Calculated properties

PBEsol+DMFT predicts that rhombohedral V<sub>2</sub>O<sub>3</sub> ((11-20) plane strained biaxially by -1%) has a largest persistent d-electron local moment in the paramagnet of 1.069 Bohr magnetons, a largest instantaneous d-electron local moment of 1.879 Bohr magnetons and an effective mass enhancement of 2.996. PBEsol+DMFT predicts that Ti<sub>2</sub>ReB<sub>2</sub> (P4/mbm) has a largest persistent d-electron local moment in the paramagnet of 0.064 Bohr magnetons, a largest instantaneous d-electron local moment of 1.545 Bohr magnetons and an effective mass enhancement of 1.053. PBEsol+DMFT gives TaRh (Pmma) a largest persistent d-electron local moment in the paramagnet of 0.000 Bohr magnetons, a largest instantaneous d-electron local moment of 1.253 Bohr magnetons and an effective mass enhancement of 1.032. PBEsol+DMFT predicts that CrW<sub>3</sub>Si<sub>8</sub> (C222) has a largest persistent d-electron local moment in the paramagnet of 0.154 Bohr magnetons, a largest instantaneous d-electron local moment of 1.858 Bohr magnetons and an effective mass enhancement of 1.070. PBEsol+DMFT predicts that PtMn (P4/mmm) (+1.6% uniaxial strain along [001]) has a largest persistent d-electron local moment in the paramagnet of 3.927 Bohr magnetons and a largest instantaneous d-electron local moment of 4.032 Bohr magnetons. PBEsol+DMFT predicts that Ti3Al (P63/mmc) has a largest persistent d-electron local moment in the paramagnet of 0.145 Bohr magnetons, a largest instantaneous d-electron local moment of 1.671 Bohr magnetons and an effective mass enhancement of 1.224. PBEsol+DMFT predicts that LaRu<sub>2</sub>Sb<sub>2</sub> (I4/mmm) has a largest persistent d-electron local moment in the paramagnet of 0.058 Bohr magnetons, a largest instantaneous d-electron local moment of 1.443 Bohr magnetons and an effective mass enhancement of 1.107. PBEsol+DMFT predicts that WRuAl<sub>2</sub> (I4/mmm) has a largest persistent d-electron local moment in the paramagnet of 0.116 Bohr magnetons, a largest instantaneous d-electron local moment of 1.511 Bohr magnetons and an effective mass enhancement of 1.089. PBEsol+DMFT gives MgTiZr<sub>2</sub>C (P4/mmm) a largest persistent d-electron local moment in the paramagnet of 0.192 Bohr magnetons, a largest instantaneous d-electron local moment of 1.610 Bohr magnetons and an effective mass enhancement of 1.107. PBEsol+DMFT predicts that RuIr<sub>3</sub> (P-6m2) has a largest persistent d-electron local moment in the paramagnet of 0.102 Bohr magnetons, a largest instantaneous d-electron local moment of 1.584 Bohr magnetons and an effective mass enhancement of 1.051. PBEsol+DMFT gives MnGa<sub>12</sub> (Im-3) a largest persistent d-electron local moment in the paramagnet of 0.827 Bohr magnetons, a largest instantaneous d-electron local moment of 2.234 Bohr magnetons and an effective mass enhancement of 1.386. PBEsol+DMFT gives PtPd2 (P-3m1) a largest persistent d-electron local moment in the paramagnet of 0.100 Bohr magnetons, a largest instantaneous d-electron local moment of 0.727 Bohr magnetons and an effective mass enhancement of 1.119. PBEsol+DMFT gives Nb<sub>4</sub>SiCN<sub>2</sub> (Pmm2) a largest persistent d-electron local moment in the paramagnet of 0.098 Bohr magnetons, a largest instantaneous d-electron local moment of 1.675 Bohr magnetons and an effective mass enhancement of 1.079. PBEsol+DMFT gives Fe<sub>2</sub>PtPd (P4/mmm) (+2.4% (001) biaxial strain, out-of-plane dimension fixed) a largest persistent d-electron local moment in the paramagnet of 2.842 Bohr magnetons and a largest instantaneous d-electron local moment of 2.981 Bohr magnetons. PBEsol+DMFT predicts that Nb2TaMo (C2/m) has a largest persistent d-electron local moment in the paramagnet of 0.100 Bohr magnetons, a largest instantaneous d-electron local moment of 1.762 Bohr magnetons and an effective mass enhancement of 1.079. PBEsol+DMFT predicts that ilmenite NiTiO<sub>3</sub> (R-3) (+4.5% [1-100] uniaxial strain) (remark: not the ground state) has a largest persistent d-electron local moment in the paramagnet of 1.861 Bohr magnetons and a largest instantaneous d-electron local moment of 1.903 Bohr magnetons.